Formula & System & Theory & Remark & Estimated final outward KE of escaped InF$_4$ following a recoil of 12.42 eV [eV] & Estimated final outward KE of escaped InF$_4$ following a recoil of 13.1 eV [eV] & Estimated final outward KE of escaped InF$_4$ following a recoil of 13.82 eV [eV] \\
\hline
fluorinated bixbyite In2O3(111), with 10.1 F per nm² & recoil ejection of InF from the surface, kick along the outward normal to the group InF as a whole with ligands that it shared with its neighbours, which has 2 In-O, 3 In-F and 1 F-In bonds to the surface and whose In lies 1.32 Å below the highest atom, 1.78 nm² cell at 0 K & r2SCAN molecular dynamics & not checked against measurements & 0.57 & 0.98 & 0.31 \\